DFT results

## SnSi<sub>3</sub>O<sub>8</sub> in P3, no. 143, at 1.5 GPa
LAK results
orientationally averaged effective hole mass (harmonic average): 2.339 m_0

## Al8Te4Se3S in P3m1, -1.2% biaxial strain in the (0001) plane
r2SCAN+D3(BJ) results
orientationally averaged effective hole mass (harmonic average): 0.375 m_0
total energy per atom referenced to zero strain: 2.783 meV per atom
average in-plane normal stress (+ tensile, − compressive): -1.355 GPa

## Ba<sub>2</sub>BiTaO<sub>6</sub> in Pmm2, no. 25
PBEsol results
remark: doubtful
orientationally averaged effective hole mass (harmonic average): 0.945 m_0

## AlScO<sub>3</sub> in Pm-3m, no. 221
PBEsol results
orientationally averaged effective hole mass (harmonic average): 0.633 m_0
G<sub>H</sub>: 138.2 GPa
aggregate Young's modulus Y (VRH): 341.3 GPa
elastic stiffness c11: 416.7 GPa
elastic stiffness c12: 112.8 GPa
expt.: AlScO3 (perovskite, Pnma): shear modulus 140 GPa (isotropic aggregate value)

## Ga5AlP6 in P3m1, -0.5% uniaxial strain along [1-100]
LDA results
orientationally averaged effective hole mass (harmonic average): 0.249 m_0

## NaNbO2S in P4/mmm, at 5 GPa
SCAN results
remark: doubtful
orientationally averaged effective hole mass (harmonic average): 0.467 m_0

## Ga<sub>3</sub>PO<sub>7</sub> in R3m, no. 160, +3% (0001) biaxial strain, out-of-plane dimension fixed
PBE results
orientationally averaged effective hole mass (harmonic average): 3.247 m_0

## PAsO<sub>4</sub> in Pnma, no. 62, biaxial ε<sub>∥</sub> = -2%, (100) plane
GLLB-SC results
orientationally averaged effective hole mass (harmonic average): 2.364 m_0

## CdZn3O4 in Amm2
PBE+D4 results
orientationally averaged effective hole mass (harmonic average): 0.241 m_0

## InAl<sub>3</sub>O<sub>6</sub> in R-3, no. 148
r2SCAN results
orientationally averaged effective hole mass (harmonic average): 1.960 m_0
G<sub>H</sub>: 114.9 GPa
aggregate Young's modulus Y (VRH): 287.9 GPa
elastic stiffness c11: 433.3 GPa
elastic stiffness c12: 143.5 GPa

## AlGa<sub>3</sub>O<sub>6</sub> in Cm, no. 8, biaxial ε<sub>∥</sub> = +2%, (010) plane
TPSS results
orientationally averaged effective hole mass (harmonic average): 3.382 m_0

## Cu<sub>2</sub>InAlO<sub>4</sub> in P-6m2, no. 187, at 4 GPa
PBEsol results
remark: doubtful: the differences between the cells may be largely numerical noise or rounding
orientationally averaged effective hole mass (harmonic average): 1.332 m_0

## Cd<sub>2</sub>HgZnS<sub>4</sub> in Cm, no. 8
LDA results
orientationally averaged effective hole mass (harmonic average): 0.545 m_0

## Mg<sub>6</sub>ZnO<sub>7</sub> in R-3m, no. 166, +2% strain along [11-20], no Poisson relaxation
r2SCAN results
orientationally averaged effective hole mass (harmonic average): 1.692 m_0
total energy per atom referenced to zero strain: 3.906 meV per atom
tension-positive uniaxial stress: 6.548 GPa

## chromium(III) oxide chloride, freestanding sheet
PBE results
orientationally averaged effective hole mass (harmonic average): 0.647 m_0
highest spin magnetic moment among all atomic sites: 2.892 μB

## cubic RbCdF3 in Pm-3m, +2.25% shear strain between [001] and [110]
PBE+SOC results
remark: doubtful
orientationally averaged effective hole mass (harmonic average): 1.047 m_0

## BiGe<sub>2</sub>SbTe<sub>5</sub> in P3m1, no. 156
rev-vdW-DF2 results
orientationally averaged effective hole mass (harmonic average): 0.057 m_0

## NaLiNb<sub>2</sub>O<sub>6</sub> in R3, no. 146
PBEsol results
orientationally averaged effective hole mass (harmonic average): 2.610 m_0

## Sr<sub>3</sub>ZrTi<sub>2</sub>O<sub>9</sub> in P-3m1, no. 164
PBEsol results
remark: doubtful
orientationally averaged effective hole mass (harmonic average): 1.185 m_0

## Sc<sub>2</sub>In<sub>3</sub>GaN<sub>6</sub> in Cm, no. 8, biaxial ε<sub>∥</sub> = +2.4%, (001) plane
LDA results
remark: doubtful
orientationally averaged effective hole mass (harmonic average): 0.782 m_0

## HfSn5N8 in I-4
PBEsol results
orientationally averaged effective hole mass (harmonic average): 0.362 m_0

## potassium chlorostannate in Fm-3m, no. 225, at 1 GPa
PBEsol results
remark: doubtful
orientationally averaged effective hole mass (harmonic average): 1.229 m_0

## Y2AlBN4 in Pm
PBE results
orientationally averaged effective hole mass (harmonic average): 1.538 m_0

## SnPtS<sub>4</sub>, freestanding sheet, uniaxial ε = +3% along the shortest lattice translation
LDA results
remark: doubtful
orientationally averaged effective hole mass (harmonic average): 0.491 m_0